When a freestanding (110)-oriented HfO₂ thin film 8 cation layers thick, cut from the ferroelectric orthorhombic Pca2_1 phase (polar along c, each face carrying 3 × 2 F in place of 3 O per 36 Å²) is calculated with r²SCAN+rVV10 (remark: not checked against measurements; it may have no barrier to the lower form; only metastable), the CN_eff (cation layer 1 from the surface, two-face average) is 5.8, the CN_eff (cation layer 2 from the surface, two-face average) is 7.0, the CN_eff (cation layer 3 from the surface, two-face average) is 6.9 and the CN_eff (cation layer 4 from the surface, two-face average) is 6.7.